Computed values

ωB97X-D3(BJ) predicts that gaseous TiCl3(hfac)⁻ (doublet, anion of: trichloro(hexafluoroacetylacetonato)titanium) has a maximum Hirshfeld atomic spin population for Cl of 0.04 and a Hirshfeld α−β spin population on the hexafluoroacetylacetonato ligand of 0.04.